Computed values

[optB88-vdW//rev-vdW-DF2] adsorbed PH₂ on Al/Ir-terminated IrAl(110) (remark: the same calculation in rev-vdW-DF2 missed its lab check): formation energy ΔEf with respect to gaseous PH₃ and H₂ = -1.84 eV
[rev-vdW-DF2//r2SCAN+rVV10] Zr(NMe2)4 adsorbed on Si(100)-(2×1), with one OH and one H on each dimer, and every OH on the same side of the row, coverage 0.85 per nm², reacted: ZrC8H25N4 (with H from the surface, on O) (remark: not checked against measurements; other products may be lower): adsorption energy with surface reaction, referenced to the gas-phase molecule (exothermic negative) = -2.60 eV
[r2SCAN+rVV10 on rescaled r2SCAN geometries] TiSi₂ (Fddd), helium trapped by the silicon vacancy, He in 1-fold Ti coordination (remark: not checked against measurements): vacancy trapping energy of interstitial helium neglecting zero-point energy (positive when trapping is favorable) = 2.70 eV, trapping energy of interstitial helium at the vacancy (positive if trapping is favourable, including r2SCAN zero-point energy) = 2.73 eV
[transition-state theory on PBEsol with r2SCAN+rVV10's prefactor] single Cu adatom on one layer of pseudomorphic Ru on Mo(110) (remark: not checked against measurements; the added element's arrangement is assumed): surface-diffusion hop rate per path, lowest-barrier direction, 25 °C = 490 s⁻¹, surface-diffusion hop rate per path, lowest-barrier direction, 100 °C = 48000 s⁻¹, surface-diffusion hop rate per path, lowest-barrier direction, 250 °C = 8.8e+06 s⁻¹, surface-diffusion hop rate per path, lowest-barrier direction, 400 °C = 1.6e+08 s⁻¹
[PBEsol] GaN(0001) with NH₃ on one quarter of the topmost Ga atoms and NH₂ on all the others, band of the Ga-N stretch of NH3 bonded to Ga (3 modes per cell), cell covering 1.0 square nanometres (remark: the slab has an unscreened polarization field): intensity-weighted average harmonic wavenumber = 476 cm^-1
[HSE06 on r2SCAN+rVV10 geometries] antipolar Pbca-HfO₂ with 6.25% of the host cations replaced by silicon, εxx = εyy = -1% referred to the polar phase's (111) plane, this phase's own lowest-energy orientation, one SQS realization, Hf₃₀Si₂O₆₄ (remark: not checked against measurements): computed band gap (counting any defect levels) = 5.56 eV
[r²SCAN] amorphous In-Ga-Zn-O (In:Ga:Zn = 2:1:2), Zn atom (bonded to 5 O; to 6 O without the defect; 2.81 Å from the defect) at interstitial H (charge +1; as a hydroxyl; nearest metals In at 2.5 Å, In at 2.7 Å, In at 2.8 Å, Zn at 2.8 Å and In at 2.9 Å) (remark: such values missed their lab check; a learned potential made the glass; includes a lasting rearrangement of the glass): C_Q(⁶⁷Zn) = -31.2 MHz, quadrupolar asymmetry parameter ηQ = 0.81
[r²SCAN] titanium at the Σ5 (001) twist grain boundary in face-centered cubic iridium, 1 solute atom per 0.74 nm² (remark: not checked against measurements): surface segregation energy from a substitutional site in bulk Ir, solute at its most stable site on either fracture surface (negative if bound) = -0.33 eV
[ωB97M-V//ωB97X-D3(BJ)] Mn(CO)⁺ + I dissociation pathway of isolated MnI(CO)⁺ (remark: not checked against measurements): D(0 K) = 2.67 eV
[PBEsol] layered hexagonal GaN alloyed with Mg and Ti (8.33% and 8.33% of the cation sublattice, respectively), flat layers imposed, stress-free, Ga₄₀Mg₄Ti₄N₄₈ SQS supercell, one configuration (remark: not checked against measurements): a lattice parameter = 3.344 Å, lattice parameter c = 4.619 Å
[rev-vdW-DF2 with spin-orbit coupling] 5-layer stack of WSe2 in AbA BcB CbC BaB AbA stacking, stacking sequence read from the bottom up, capital letters denote anions (remark: not checked against measurements): conduction-band minimum (CBM) located 0.56 of the way from Γ to K, measured from the upper-surface vacuum level = -4.131 eV, layer 1 contribution to the CBM (layers counted from the bottom) = 20 %, layer 2 contribution to the CBM (layers counted from the bottom) = 31 %, layer 3 contribution to the CBM (layers counted from the bottom) = 31 %, layer 4 contribution to the CBM (layers counted from the bottom) = 15 %, layer 5 contribution to the CBM (layers counted from the bottom) = 4 %
[r2SCAN+rVV10] 180° domain wall on the (010) plane of Pca2_1 HfO₂, with the tetragonal pattern reversed and the polar layers shifted by half a cell (remark: not checked against measurements): polarization discontinuity across the wall, O retained in its cation tetrahedron = 108.0 μC cm⁻², wall-normal expansion = 3 pm